DD-RSH-CAM predicts that Re(Mg) in ordered Mg₀.₂₅Zn₀.₇₅Se [P4̄3m] (ordered alloy) has a nearest-neighbor Re-Se distance (charge state 0) of 2.59 Å and a Re displacement from the ideal lattice site, charge state 0 of 0.01 Å.
r2SCAN+rVV10 predicts that Re on Ge's site in alpha-GeSe [Pnma] (remark: this charge state isn't settled) has a nearest-neighbor Re-Se distance (charge state +1) of 2.50 Å, a Re displacement from the ideal lattice site, charge state +1 of 0.92 Å, a nearest-neighbor Re-Ge distance (charge state 0) of 2.49 Å, a Re displacement from the ideal lattice site, charge state 0 of 1.00 Å, a nearest-neighbor Re-Ge distance (charge state -1) of 2.48 Å and a Re displacement from the ideal lattice site, charge state -1 of 0.96 Å.